Simulation summary

According to DFT (LDA), C₂₀H₈Br₂Mn₂O₈S₂ (No. 2) has a volume per atom of 12 Å³/atom.

According to DFT (r2SCAN), Ta₃MoN₂ (No. 156) has a volume per atom of 13 Å³/atom.